| formula | space group | theory | remark | energy of mixing from SnTe and BaTe in the Fm-3m structure [meV/atom] |
|---|---|---|---|---|
| Ba3SnTe4 | Pm-3m | PET-OMAD-S (machine-learned potential) | doubtful: the cell and its end members may not have kept one structure | 52.85 |